Relaxed structures from a DFT study of a Si vacancy near the interface of Si2N2O on Si(001)

They can include metastable forms and reference structures, such as a clean host or a free molecule. Learned potentials proposed many of the starting structures, and made any amorphous part.

A periodic cell (H16N100O50Si321, charge +2), relaxed in HSE06:
487
Lattice="11.5491 11.5491 0 -11.5491 11.5491 0 -0.0578 0.2343 28.0609" pbc="T T T"
O -4.21 7.507 0.104
O 7.342 7.533 0.104
N -0.197 11.78 0.13
N 11.312 11.74 0.167
N 3.513 14.864 0.341
N -8.045 14.853 0.365
Si -2.049 3.9 0.746
Si -4.982 11.481 0.683
Si 6.527 11.497 0.659
Si -2.01 15.436 0.736
Si -5.67 7.633 0.871
Si 5.868 7.667 0.857
Si 1.37 7.776 0.907
Si -10.187 11.855 0.907
Si 1.397 11.88 0.874
Si -6.449 15.232 0.927
Si 5.1 15.239 0.936
Si 1.356 19.299 0.904
Si -1.066 7.806 1.013
Si -1.812 11.643 0.964
Si 9.685 11.639 0.981
Si -1.082 19.352 1.013
Si 2.09 15.56 1.118
Si 2.087 4.004 1.152
Si -9.661 9.791 2.047
Si 1.897 9.815 2.045
Si -1.923 5.87 2.097
Si -5.585 9.648 2.109
Si 5.948 9.667 2.103
Si -5.723 13.358 2.122
Si 5.814 13.363 2.123
Si -1.923 17.408 2.091
Si 5.577 5.722 2.168
Si 5.585 17.261 2.198
Si -2.023 2.053 2.264
Si -1.776 9.684 2.258
Si -1.994 13.596 2.258
Si -1.802 21.225 2.264
Si 1.669 2.073 2.42
Si 1.925 5.98 2.359
Si 1.68 13.635 2.399
Si 1.919 17.518 2.359
Si -7.655 9.769 3.383
Si 3.891 9.775 3.388
Si -3.913 17.372 3.442
Si -3.904 5.825 3.458
Si -7.741 13.47 3.493
Si 3.803 13.481 3.492
Si -0.068 5.786 3.605
Si -3.754 9.63 3.572
Si 7.774 9.631 3.573
Si 0.101 9.76 3.626
Si -3.907 13.552 3.594
Si 7.626 13.55 3.604
Si -0.074 17.333 3.605
Si 0.085 21.302 3.624
Si 3.827 5.94 3.688
Si -0.169 13.601 3.75
Si 3.819 17.491 3.693
Si -0.189 2.051 3.755
Si 3.832 3.894 4.874
Si -3.873 3.954 4.91
Si -3.86 7.72 4.919
Si -0.007 7.778 4.923
Si -7.694 7.911 4.92
Si 3.864 7.908 4.919
Si -7.727 11.604 4.895
Si -3.846 11.595 4.913
Si 3.823 11.613 4.893
Si 7.691 11.593 4.916
Si 3.822 15.45 4.879
Si -3.88 15.503 4.904
Si -3.878 19.265 4.912
Si -0.025 19.325 4.924
Si -0.041 0.084 5.02
Si -0.029 11.639 5.021
Si -0.068 3.961 5.06
Si -0.075 15.51 5.058
Si 5.74 15.505 6.249
Si 1.93 3.917 6.287
Si -5.782 7.826 6.294
Si -1.937 7.773 6.302
Si 1.927 7.805 6.285
Si 5.764 7.82 6.308
Si -9.632 11.639 6.305
Si -5.792 11.631 6.254
Si -1.966 11.618 6.337
Si 1.926 11.647 6.308
Si 5.751 11.627 6.26
Si 9.57 11.61 6.336
Si -5.808 15.509 6.259
Si -2.009 15.508 6.349
Si 1.916 15.478 6.291
Si -1.959 19.321 6.3
Si 1.912 19.361 6.282
Si -2 3.962 6.354
Si -5.816 5.866 7.629
Si 1.945 5.853 7.636
Si -5.791 13.579 7.611
Si 5.755 13.578 7.608
Si 1.909 17.416 7.638
Si 1.912 2.014 7.664
Si -1.942 5.876 7.705
Si 5.731 5.868 7.657
Si -9.671 9.722 7.67
Si -5.791 9.748 7.66
Si -1.963 9.702 7.689
Si 1.908 9.727 7.664
Si 5.759 9.745 7.672
Si 9.559 9.698 7.694
Si -1.97 13.563 7.676
Si 1.91 13.577 7.665
Si 9.573 13.559 7.666
Si -1.984 17.421 7.7
Si -0.038 2.014 9.004
Si 0.027 5.845 9.021
Si -3.898 5.869 9.014
Si 3.826 5.861 9.046
Si -7.729 9.749 9.012
Si -0.006 9.73 9.025
Si 3.833 9.744 9.035
Si -3.89 9.755 9.043
Si -7.706 13.599 8.994
Si -3.896 13.583 9.018
Si -0.027 13.582 9.019
Si 3.842 13.6 8.991
Si 7.648 13.567 9.013
Si -0.032 17.422 9.016
Si 3.818 17.407 9.004
Si -0.047 21.274 9.038
Si 7.645 9.745 9.073
Si -3.908 17.419 9.057
Si -3.897 7.8 10.34
Si 3.81 19.342 10.321
Si -0.051 0.118 10.393
Si -0.026 3.911 10.399
Si 3.813 3.93 10.42
Si 0.059 7.79 10.357
Si 3.841 7.806 10.377
Si 7.629 7.804 10.401
Si -7.721 11.704 10.365
Si -3.89 11.695 10.407
Si -0.006 11.67 10.389
Si 3.842 11.713 10.373
Si 7.648 11.693 10.43
Si -3.898 15.476 10.425
Si -0.06 15.502 10.399
Si 3.811 15.488 10.4
Si 7.674 15.478 10.384
Si -0.069 19.342 10.388
Si -1.915 7.777 11.6
Si -5.831 7.785 11.675
Si -9.65 11.741 11.718
Si -1.936 11.689 11.73
Si 1.941 11.729 11.749
Si 5.743 15.502 11.748
Si 1.894 19.36 11.677
Si -1.958 3.904 11.771
Si 1.877 3.908 11.793
Si 5.725 7.786 11.773
Si 1.97 7.852 11.778
Si -5.826 11.712 11.766
Si 5.714 11.705 11.796
Si 9.579 11.681 11.778
Si -5.823 15.463 11.8
Si -1.97 15.497 11.806
Si 1.869 15.535 11.763
Si -2.011 19.381 11.758
Si -1.918 9.683 12.932
Si -1.964 5.905 12.996
Si -5.857 9.716 12.98
Si -9.662 9.774 12.95
Si -5.799 5.88 13.07
Si 1.898 5.879 13.078
Si 5.696 9.741 13.083
Si 2.015 9.839 13.124
Si 9.497 9.766 13.132
Si -5.827 17.393 13.134
Si -2.044 17.47 13.125
Si 1.875 17.476 13.093
Si 9.624 13.55 13.22
Si -1.891 13.559 13.191
Si 1.832 13.615 13.21
Si 5.808 13.622 13.24
Si 1.879 2.015 13.256
Si -5.832 13.586 13.253
Si -3.878 9.595 14.19
Si -7.787 9.723 14.322
Si 0.005 9.823 14.27
Si -0.015 21.389 14.285
Si -3.852 5.9 14.382
Si -0.071 5.979 14.351
Si 3.801 14.085 14.382
Si 3.833 17.433 14.424
Si -0.088 17.56 14.399
Si 3.796 5.734 14.469
Si 7.519 9.764 14.503
Si -3.818 13.535 14.528
Si 3.913 9.781 14.586
Si -3.954 17.428 14.557
Si -0.038 2.04 14.69
Si -7.767 13.529 14.696
Si -0.025 13.598 14.715
Si 7.741 13.555 14.655
Si -0.085 7.97 15.626
Si -3.861 11.408 15.584
Si 3.639 7.691 15.697
Si -3.971 7.811 15.716
Si 3.753 19.39 15.714
Si -0.069 19.561 15.672
Si -3.66 4.073 15.813
Si 0.013 4.187 15.825
Si -0.008 15.747 15.849
Si 7.421 7.867 15.877
Si -7.745 11.447 15.905
Si -0.043 11.465 15.926
Si -3.759 15.481 15.916
Si -0.087 23.041 15.936
Si 7.483 11.594 16.036
Si 3.794 3.966 16.084
Si 3.838 15.695 16.105
Si -2.021 8.255 16.892
Si -5.684 10.702 16.872
Si -2.053 19.784 16.916
Si -5.913 8.211 17.048
Si 4.249 10.386 17
Si 1.717 7.745 17.084
Si 6.007 15.437 17.125
Si 1.823 19.413 17.071
Si 5.335 8.121 17.183
Si -2.146 11.143 17.159
Si 9.433 11.151 17.213
Si -5.672 15.176 17.234
Si -1.786 4.512 17.283
Si 1.789 4.57 17.33
Si 1.839 10.891 17.308
Si -9.708 11.091 17.262
Si -1.828 15.972 17.316
Si 1.78 16.197 17.321
N 1.653 6.21 18.039
N 1.68 9.249 18.035
N -2.42 9.626 18.044
O -2.269 12.575 17.986
O 9.514 12.604 18.032
N 6.262 13.935 18.035
N 1.687 17.845 18.01
N 1.915 20.979 17.973
N 9.13 9.604 18.082
H -1.548 3.409 18.227
Si 6.368 12.223 18.189
N 4.785 11.499 18.307
N -5.479 13.708 18.266
H -1.497 14.911 18.286
O -6.231 7.325 18.431
Si -1.775 18.123 18.449
O 1.475 3.436 18.489
Si -1.736 6.645 18.458
N 1.901 12.171 18.513
O 1.548 15.02 18.455
O 5.207 7.195 18.563
N -9.607 12.167 18.623
N -5.282 16.188 18.636
N 6.365 16.356 18.587
Si -5.39 12.016 18.726
N -3.242 7.193 19.104
N -3.282 18.687 19.098
Si 3.439 11.914 19.339
Si 1.717 2.157 19.442
Si 8.88 13.054 19.437
Si 1.743 13.703 19.385
Si 6.705 14.885 19.397
Si 5.515 17.581 19.415
Si 5.451 5.87 19.464
Si 8.348 8.825 19.47
Si -3.199 8.886 19.483
Si -2.706 13.002 19.476
Si -4.93 14.762 19.522
N -0.465 7.118 19.615
N -6.681 11.181 19.597
N -0.51 18.569 19.623
Si 1.134 6.509 19.697
Si 1.792 9.373 19.727
Si -8.223 11.853 19.721
N 7.449 12.087 19.656
Si 1.136 18.081 19.668
Si 1.682 20.981 19.678
H -3.601 6.708 19.919
O -4.69 9.395 19.948
N -4.051 12.02 19.874
N 3.425 13.558 19.858
N 8.284 14.609 19.92
N 4.134 16.685 19.946
H -3.645 18.199 19.909
O 6.866 9.36 19.998
N -8.196 13.552 20.004
N -3.317 14.555 19.967
O 0.105 21.181 20.026
N 4.074 5.057 20.068
O 0.293 9.697 20.274
N 2.12 19.433 20.326
N 2.21 7.811 20.359
N 2.877 10.596 20.423
O -1.422 12.694 20.408
O 10.055 12.682 20.486
N -9.001 10.585 20.617
Si 4.146 14.942 20.558
Si -0.624 8.428 20.748
O 5.74 14.643 20.696
Si -7.454 14.897 20.723
Si -0.65 19.912 20.704
N 1.306 5.271 20.821
O -5.267 6.483 20.826
Si -6.013 10 20.752
N 1.365 16.833 20.755
N 0.77 2.445 20.944
N -2.241 8.846 20.924
N 0.828 14.007 20.887
O -5.854 14.616 20.865
O -5.243 17.827 20.872
N -2.269 20.303 20.932
Si 3.028 16.989 21.206
Si 2.957 5.404 21.3
N -6.799 8.581 21.431
Si 5.996 9.517 21.371
Si 7.436 11.912 21.394
Si -0.738 2.029 21.602
Si -3.134 3.267 21.641
N 4.784 8.349 21.618
Si -4.052 11.879 21.594
Si -0.681 13.574 21.55
Si -3.089 14.79 21.679
Si 1.365 15.413 21.749
O -1.526 3.46 21.813
Si 1.296 3.845 21.819
N 5.938 11.16 21.825
O -1.475 15.003 21.753
N 3.09 15.377 21.795
Si 3.1 19.653 21.789
N 3.011 3.809 21.921
Si 3.084 8.021 21.858
N -5.521 11.13 21.989
H -3.877 4.432 22.103
Si -5.619 7.449 22.112
Si 2.531 10.797 22.11
Si 5.869 7.125 22.184
O -0.014 8.052 22.199
N 8.594 10.967 22.246
H -3.8 15.97 22.153
O -0.008 19.714 22.183
Si -9.127 10.734 22.291
N -2.839 10.969 22.338
Si 8.771 9.317 22.431
N 7.975 13.293 22.377
Si -2.828 9.29 22.468
N -3.492 13.306 22.487
N 3.093 18.096 22.479
N 3.049 6.493 22.597
N 7.062 8.578 22.568
O 1.173 11.487 22.626
N -4.337 8.454 22.729
O -10.493 11.38 22.814
O -7.941 11.673 22.766
O 3.633 11.693 22.807
N 2.571 9.27 22.866
N -8.957 9.207 22.982
N -0.853 1.346 23.196
Si -6.414 11.835 23.238
Si 5.159 11.899 23.188
N -0.764 12.915 23.161
Si 9.056 12.244 23.34
N 5.182 13.601 23.321
Si -2.388 12.248 23.396
N -6.409 13.546 23.399
H 6.052 14.109 23.381
N 0.803 15.794 23.395
N 0.769 4.204 23.471
N 5.388 6.194 23.548
N -6.152 6.393 23.472
H 6.739 8.85 23.502
H -5.539 14.054 23.459
H -4.683 8.76 23.638
Si -0.439 19.609 23.738
Si -0.442 8.025 23.754
Si 0.858 12.587 23.798
Si 0.768 1.015 23.882
O -3.594 6.041 23.891
N -1.774 9.122 23.893
N 2.206 13.675 23.911
O -3.623 17.712 23.896
N -1.026 18.046 23.941
N -1.825 20.678 23.872
N -1.024 6.473 24.009
N -9.396 13.607 23.978
Si 3.786 17.514 23.972
Si 3.747 5.869 24.072
Si -7.718 14.072 24.328
Si 3.871 14.148 24.252
N 3.491 15.854 24.394
Si -0.239 16.629 24.391
N 3.456 4.229 24.489
Si -0.237 5.074 24.471
Si 2.189 9.347 24.54
Si -5.017 5.979 24.631
Si 1.886 15.218 24.642
Si 2.208 20.878 24.639
Si 1.848 3.602 24.698
Si -4.997 17.442 24.705
N 0.927 8.17 24.798
H 1.742 10.676 24.828
N -6.118 11.319 24.829
N 5.483 11.356 24.768
Si -2.339 17.5 24.84
N 0.867 19.761 24.849
Si -2.35 5.909 24.874
H -9.735 10.68 24.903
N -2.994 11.553 24.897
N 8.495 11.566 24.857
N -1.691 15.908 25.012
N -1.679 4.327 25.06
H -6.303 10.373 25.132
H 5.152 10.447 25.074
Si -2.307 10.023 25.266
Si 9.164 10.037 25.25
O -4.874 15.951 25.264
O 6.547 16.037 25.261
O -11.023 12.174 25.435
O 0.576 12.221 25.365
N 3.202 18.332 25.383
N 3.233 6.738 25.459
O 3.462 9.271 25.619
O -5.112 7.141 25.772
O 6.405 7.05 25.833
O -8.103 9.281 25.752
N 0.692 17.044 25.826
N 0.694 5.507 25.901
Si 1.529 6.966 25.886
N 4.131 13.606 25.919
Si 1.509 18.511 25.858
O 8.026 9.153 26.013
Si 5.438 12.528 26.035
N -7.44 13.557 25.988
O -3.424 9.17 26.093
Si -6.125 12.479 26.09
N 6.873 13.511 26.113
N -4.679 13.456 26.164
O -2.659 6.647 26.286
O -1.102 10.479 26.265
N -1.733 13.28 26.294
N 9.791 13.259 26.321
N 1.646 14.766 26.307
O -2.648 18.226 26.261
O -1.208 22.014 26.283
N 1.603 3.181 26.363
Si -3.265 12.504 26.367
Si 8.252 12.522 26.353
Si -1.776 14.972 26.446
Si -1.785 3.401 26.481
Si -0.538 12.019 26.496
Si 10.952 11.987 26.548
Si -3.846 7.709 26.616
Si 3.548 7.977 26.628
Si 6.886 15.169 26.614
Si -3.869 19.246 26.614
Si -4.638 15.104 26.652
Si 3.54 19.471 26.653
Si 2.958 13.969 27.118
Si -8.619 13.941 27.168
Si 0.818 15.949 27.229
Si 0.799 4.387 27.28
N -3.174 3.848 27.396
N 1.988 7.722 27.376
O 5.451 11.674 27.43
N -3.152 15.384 27.404
N 1.975 19.186 27.383
O -6.084 11.624 27.48
O -5.759 15.736 27.581
O 5.799 15.764 27.605
N -0.759 3.955 27.725
O -6.857 7.992 27.745
O 4.709 8.104 27.709
H -1.537 8.178 27.665
N -0.741 15.535 27.679
H -1.555 19.735 27.665
O -9.154 12.527 27.814
O 2.425 12.554 27.772
N -3.379 11.827 28.005
N 8.128 11.833 27.99

A periodic cell (H16N100O50Si321, charge +1, net moment 1 μB), relaxed in HSE06:
487
Lattice="11.5491 11.5491 0 -11.5491 11.5491 0 -0.0578 0.2343 28.0609" pbc="T T T"
O -4.211 7.509 0.101
O 7.341 7.537 0.101
N -0.196 11.78 0.127
N 11.312 11.741 0.165
N 3.514 14.865 0.338
N -8.045 14.854 0.363
Si -2.048 3.9 0.746
Si -4.982 11.483 0.683
Si 6.526 11.499 0.658
Si -2.009 15.436 0.736
Si -5.671 7.634 0.87
Si 5.867 7.669 0.856
Si 1.371 7.777 0.906
Si -10.187 11.856 0.906
Si 1.398 11.881 0.872
Si -6.449 15.233 0.927
Si 5.1 15.24 0.935
Si 1.356 19.299 0.903
Si -1.067 7.807 1.013
Si -1.812 11.643 0.963
Si 9.685 11.639 0.979
Si -1.081 19.353 1.013
Si 2.09 15.56 1.116
Si 2.087 4.004 1.151
Si -9.662 9.792 2.047
Si 1.898 9.816 2.044
Si -1.923 5.87 2.098
Si -5.585 9.649 2.109
Si 5.947 9.67 2.103
Si -5.723 13.359 2.122
Si 5.814 13.363 2.123
Si -1.922 17.408 2.092
Si 5.577 5.723 2.167
Si 5.585 17.262 2.198
Si -2.024 2.052 2.263
Si -1.776 9.685 2.258
Si -1.993 13.596 2.259
Si -1.803 21.226 2.264
Si 1.669 2.073 2.419
Si 1.925 5.981 2.358
Si 1.681 13.634 2.398
Si 1.92 17.517 2.358
Si -7.656 9.769 3.384
Si 3.891 9.777 3.39
Si -3.913 17.373 3.442
Si -3.905 5.825 3.459
Si -7.741 13.471 3.493
Si 3.803 13.482 3.495
Si -0.067 5.787 3.605
Si -3.754 9.63 3.572
Si 7.773 9.633 3.573
Si 0.102 9.762 3.626
Si -3.906 13.552 3.595
Si 7.626 13.551 3.605
Si -0.072 17.332 3.606
Si 0.084 21.303 3.624
Si 3.827 5.941 3.687
Si 3.819 17.49 3.694
Si -0.189 2.051 3.755
Si -0.168 13.601 3.751
Si 3.832 3.896 4.874
Si -3.874 3.954 4.913
Si -3.861 7.72 4.92
Si -0.006 7.78 4.924
Si -7.694 7.911 4.921
Si 3.864 7.909 4.92
Si -7.727 11.604 4.896
Si -3.845 11.595 4.914
Si 3.823 11.614 4.897
Si 7.69 11.593 4.919
Si 3.822 15.45 4.883
Si -3.878 15.503 4.904
Si -3.878 19.266 4.912
Si -0.024 19.324 4.926
Si -0.042 0.084 5.021
Si -0.028 11.639 5.023
Si -0.069 3.962 5.06
Si -0.072 15.509 5.061
Si 1.93 3.917 6.288
Si -5.783 7.824 6.297
Si -1.936 7.774 6.302
Si 1.927 7.807 6.287
Si 5.764 7.821 6.309
Si -9.633 11.639 6.306
Si -5.791 11.631 6.255
Si -1.965 11.619 6.34
Si 1.926 11.649 6.314
Si 5.751 11.629 6.265
Si 9.57 11.611 6.339
Si -5.807 15.51 6.259
Si 1.917 15.477 6.298
Si 5.739 15.504 6.255
Si -1.96 19.321 6.3
Si 1.913 19.359 6.285
Si -2 3.963 6.355
Si -2.008 15.509 6.351
Si -5.818 5.866 7.635
Si 1.944 5.853 7.636
Si -5.791 13.579 7.612
Si 5.752 13.578 7.618
Si 1.912 17.415 7.645
Si 1.911 2.014 7.664
Si -1.944 5.878 7.706
Si 5.732 5.868 7.657
Si -9.671 9.722 7.671
Si -5.791 9.747 7.661
Si -1.962 9.702 7.691
Si 1.909 9.727 7.668
Si 5.758 9.745 7.676
Si 9.56 9.698 7.696
Si -1.965 13.564 7.679
Si 1.913 13.576 7.674
Si 9.569 13.56 7.67
Si -1.981 17.422 7.701
Si -0.04 2.015 9.004
Si 0.026 5.846 9.021
Si -3.896 5.866 9.017
Si 3.827 5.861 9.046
Si -7.729 9.746 9.014
Si -0.006 9.732 9.029
Si 3.834 9.749 9.042
Si -3.89 9.752 9.045
Si -7.706 13.598 8.994
Si -3.895 13.583 9.018
Si -0.024 13.586 9.027
Si 3.842 13.6 9.007
Si 7.646 13.571 9.021
Si -0.032 17.419 9.02
Si 3.819 17.398 9.016
Si -0.046 21.272 9.04
Si 7.646 9.747 9.075
Si -3.906 17.419 9.056
Si -3.901 7.798 10.343
Si 3.81 19.34 10.325
Si -0.053 0.118 10.392
Si -0.029 3.912 10.399
Si 3.813 3.93 10.419
Si 0.059 7.79 10.359
Si 3.842 7.806 10.377
Si 7.63 7.804 10.402
Si -7.722 11.703 10.365
Si -3.889 11.694 10.406
Si 0 11.67 10.394
Si 3.841 11.71 10.389
Si 7.642 11.692 10.435
Si -3.894 15.476 10.425
Si -0.044 15.507 10.411
Si 3.812 15.486 10.42
Si 7.66 15.482 10.394
Si -0.065 19.341 10.392
Si -1.917 7.776 11.602
Si -5.834 7.775 11.683
Si -9.652 11.739 11.717
Si -1.935 11.691 11.729
Si 1.897 19.349 11.686
Si -1.962 3.904 11.769
Si 1.876 3.907 11.791
Si 5.726 7.786 11.775
Si 1.971 7.852 11.781
Si -5.826 11.71 11.764
Si 1.936 11.741 11.767
Si 5.718 11.719 11.814
Si 9.577 11.682 11.777
Si -5.821 15.461 11.798
Si -1.965 15.498 11.804
Si 1.87 15.508 11.791
Si 5.745 15.476 11.774
Si -2.009 19.38 11.759
Si -1.918 9.684 12.932
Si -9.662 9.772 12.948
Si -1.968 5.904 12.999
Si -5.859 9.714 12.978
Si 1.899 5.877 13.077
Si 5.694 9.742 13.079
Si 2.017 9.84 13.122
Si 9.496 9.767 13.132
Si -5.825 17.391 13.132
Si 5.736 17.42 13.078
Si -2.039 17.469 13.127
Si 1.891 17.467 13.102
Si -1.887 13.561 13.19
Si 1.881 13.617 13.236
Si 9.619 13.552 13.221
Si 1.879 2.015 13.255
Si -5.831 13.585 13.252
Si 5.758 13.624 13.265
Si -3.879 9.595 14.188
Si -0.071 5.979 14.348
Si -7.788 9.735 14.323
Si 0.006 9.823 14.269
Si -0.015 21.386 14.284
Si -3.86 5.894 14.382
Si -0.079 17.553 14.399
Si 3.798 5.728 14.466
Si 7.514 9.763 14.502
Si -3.817 13.537 14.523
Si 3.835 17.428 14.462
Si 3.912 9.77 14.587
Si 7.722 13.555 14.633
Si 3.798 13.768 14.593
Si -3.952 17.429 14.555
Si -0.04 2.04 14.686
Si -7.767 13.531 14.694
Si -0.01 13.596 14.694
Si -0.084 7.97 15.623
Si -3.86 11.41 15.581
Si 3.643 7.682 15.691
Si -3.973 7.809 15.712
Si 3.752 19.399 15.699
Si -0.065 19.556 15.67
Si -3.678 4.064 15.813
Si 0.008 4.186 15.823
Si 0.009 15.739 15.85
Si 7.418 7.867 15.876
Si -7.744 11.455 15.903
Si -0.043 11.472 15.918
Si -3.754 15.482 15.913
Si -0.088 23.04 15.932
Si 7.482 11.601 16.027
Si 3.794 3.965 16.081
Si 3.833 15.671 16.053
Si -2.023 8.255 16.887
Si -5.683 10.704 16.868
Si -2.052 19.785 16.908
Si -5.919 8.216 17.041
Si 4.245 10.395 16.979
Si 1.721 7.745 17.077
Si 5.975 15.441 17.115
Si 1.832 19.413 17.065
Si 5.331 8.127 17.183
Si -2.141 11.144 17.152
Si 9.428 11.152 17.206
Si -5.669 15.178 17.229
Si -1.796 4.509 17.276
Si 1.787 4.571 17.324
Si 1.841 10.899 17.296
Si -9.709 11.093 17.258
Si -1.817 15.971 17.306
Si 1.819 16.187 17.309
N 1.653 6.21 18.036
N 1.686 9.252 18.028
N -2.419 9.627 18.042
O -2.269 12.575 17.984
O 9.514 12.604 18.029
N 6.255 13.938 18.033
N 1.699 17.846 18.004
N 1.915 20.983 17.971
N 9.131 9.604 18.079
H -1.545 3.414 18.226
Si 6.361 12.227 18.177
N 4.783 11.497 18.3
N -5.479 13.711 18.266
H -1.504 14.915 18.289
O -6.232 7.333 18.43
Si -1.773 18.122 18.44
O 1.475 3.438 18.489
Si -1.74 6.643 18.45
N 1.898 12.17 18.515
O 1.549 15.024 18.459
O 5.206 7.2 18.567
N -9.608 12.169 18.621
N -5.283 16.189 18.634
N 6.362 16.36 18.581
Si -5.389 12.018 18.72
N -3.242 7.195 19.103
N -3.279 18.685 19.095
Si 3.44 11.915 19.331
Si 1.716 2.158 19.438
Si 8.876 13.056 19.43
Si 1.745 13.704 19.379
Si 6.702 14.891 19.386
Si 5.513 17.584 19.406
Si 5.451 5.873 19.461
Si 8.351 8.823 19.463
Si -3.199 8.887 19.477
Si -2.707 13.003 19.472
Si -4.932 14.765 19.52
N -0.466 7.118 19.611
N -6.68 11.184 19.595
N -0.506 18.569 19.615
Si 1.133 6.51 19.69
Si 1.796 9.375 19.718
Si -8.224 11.855 19.717
N 7.447 12.088 19.651
Si 1.14 18.08 19.654
Si 1.683 20.983 19.674
H -3.602 6.709 19.916
N -4.052 12.023 19.872
N 3.426 13.556 19.859
N 8.28 14.611 19.916
N 4.133 16.689 19.946
H -3.638 18.196 19.907
O -4.688 9.397 19.95
O 6.869 9.358 19.997
N -8.197 13.554 20.003
N -3.32 14.556 19.968
O 0.107 21.183 20.029
N 4.074 5.059 20.066
O 0.296 9.697 20.27
N 2.121 19.434 20.323
N 2.21 7.811 20.355
N 2.88 10.595 20.42
O -1.425 12.696 20.409
O 10.05 12.686 20.483
N -9 10.588 20.615
Si 4.145 14.945 20.551
Si -0.623 8.429 20.742
Si -6.013 10.002 20.747
O 5.74 14.649 20.692
Si -7.455 14.899 20.719
Si -0.647 19.909 20.698
N 1.304 5.274 20.819
O -5.27 6.486 20.822
N 1.364 16.838 20.753
N 0.768 2.447 20.942
N -2.239 8.849 20.92
N 0.828 14.009 20.886
O -5.855 14.619 20.864
O -5.243 17.825 20.872
N -2.266 20.301 20.928
Si 3.027 16.992 21.202
Si 2.955 5.407 21.296
N -6.799 8.585 21.431
Si 5.997 9.517 21.366
Si 7.435 11.913 21.385
Si -0.681 13.576 21.547
Si -0.741 2.033 21.598
N 4.785 8.35 21.617
Si -4.053 11.88 21.591
Si 8.411 14.817 21.634
Si -3.091 14.79 21.677
Si 1.364 15.416 21.742
O -1.53 3.463 21.812
Si 1.295 3.848 21.814
N 5.938 11.159 21.822
O -1.477 15.004 21.755
N 3.089 15.379 21.792
Si 3.099 19.655 21.784
N 3.01 3.812 21.918
Si 3.084 8.023 21.853
N -5.521 11.131 21.987
H -3.88 4.431 22.101
Si -5.62 7.45 22.106
Si 2.532 10.797 22.105
Si 5.869 7.126 22.181
O -0.015 8.052 22.195
N 8.593 10.968 22.242
H -3.802 15.97 22.153
O -0.008 19.709 22.18
Si -9.128 10.735 22.288
N -2.841 10.97 22.337
Si 8.772 9.317 22.424
N 7.973 13.294 22.373
Si -2.828 9.29 22.462
N -3.494 13.307 22.487
N 3.092 18.098 22.477
N 3.049 6.494 22.594
N 7.063 8.578 22.565
O 1.174 11.486 22.623
N -4.336 8.453 22.726
O -10.493 11.381 22.813
O -7.943 11.672 22.771
O 3.632 11.688 22.811
N 2.569 9.27 22.862
N -8.959 9.208 22.978
N -0.854 1.348 23.192
Si -6.414 11.834 23.236
Si 5.16 11.898 23.185
N -0.765 12.915 23.159
Si 9.053 12.245 23.334
N 5.182 13.6 23.318
Si -2.389 12.249 23.393
N -6.41 13.546 23.399
H 6.051 14.111 23.363
N 0.804 15.796 23.393
N 0.768 4.206 23.469
N 5.388 6.196 23.547
N -6.152 6.395 23.469
H 6.74 8.852 23.498
H -5.54 14.056 23.451
H -4.679 8.755 23.637
Si -0.443 8.026 23.749
Si -0.439 19.609 23.734
Si 0.858 12.588 23.793
Si 0.766 1.018 23.878
O -3.594 6.041 23.889
N -1.774 9.122 23.89
N 2.207 13.674 23.908
O -3.623 17.712 23.896
N -1.026 18.046 23.94
N -1.824 20.68 23.867
N -1.024 6.474 24.008
N -9.396 13.608 23.977
Si 3.785 17.515 23.968
Si 3.746 5.871 24.068
Si 3.872 14.149 24.247
Si -7.718 14.073 24.325
N 3.492 15.854 24.391
Si -0.238 16.629 24.391
N 3.457 4.231 24.487
Si -0.238 5.075 24.469
Si 2.189 9.347 24.535
Si -5.018 5.981 24.628
Si 1.887 15.218 24.636
Si 2.208 20.878 24.635
Si 1.848 3.603 24.695
Si -4.997 17.444 24.704
N 0.927 8.169 24.794
H 1.738 10.673 24.827
N -6.117 11.32 24.829
N 5.486 11.357 24.766
Si -2.339 17.5 24.839
N 0.867 19.761 24.846
Si -2.351 5.91 24.872
H -9.736 10.68 24.902
N -2.994 11.554 24.896
N 8.496 11.568 24.854
N -1.691 15.908 25.012
N -1.679 4.328 25.059
H -6.303 10.374 25.131
H 5.152 10.449 25.072
Si 9.165 10.038 25.245
Si -2.306 10.024 25.262
O -4.874 15.953 25.265
O 6.547 16.04 25.261
O -11.025 12.176 25.432
O 0.577 12.222 25.362
N 3.201 18.331 25.382
N 3.232 6.738 25.457
O 3.462 9.272 25.615
O -8.102 9.28 25.747
O -5.111 7.144 25.769
O 6.405 7.052 25.832
N 0.689 17.048 25.828
N 0.693 5.508 25.901
Si 1.528 6.968 25.884
N 4.131 13.608 25.915
Si 1.508 18.513 25.857
O 8.027 9.154 26.009
Si 5.439 12.53 26.031
N -7.44 13.558 25.986
O -3.422 9.171 26.091
Si -6.125 12.481 26.088
N 6.874 13.513 26.11
N -4.678 13.457 26.163
O -2.659 6.648 26.285
O -1.101 10.479 26.261
Si 8.253 12.523 26.35
N -1.732 13.28 26.292
N 9.791 13.261 26.32
N 1.647 14.769 26.304
O -2.649 18.226 26.261
O -1.207 22.015 26.28
N 1.603 3.183 26.361
Si -3.264 12.504 26.365
Si -1.776 14.972 26.445
Si -1.785 3.402 26.48
Si -0.537 12.02 26.494
Si 10.952 11.988 26.546
Si -3.846 7.71 26.614
Si 3.547 7.978 26.625
Si 6.887 15.17 26.613
Si -3.868 19.248 26.612
Si 3.539 19.471 26.65
Si -4.637 15.105 26.651
Si 2.959 13.971 27.114
Si -8.619 13.942 27.166
Si 0.819 15.95 27.227
Si 0.799 4.388 27.279
N -3.174 3.85 27.395
N 1.987 7.723 27.374
O 5.45 11.676 27.427
N -3.151 15.384 27.404
N 1.975 19.189 27.381
O -6.083 11.626 27.479
O -5.759 15.736 27.58
O 5.799 15.763 27.604
N -0.758 3.956 27.724
O -6.857 7.994 27.742
O 4.708 8.105 27.707
H -1.536 8.179 27.664
N -0.74 15.533 27.678
H -1.555 19.735 27.665
O -9.154 12.528 27.812
O 2.424 12.557 27.768
N -3.379 11.828 28.003
N 8.128 11.833 27.987
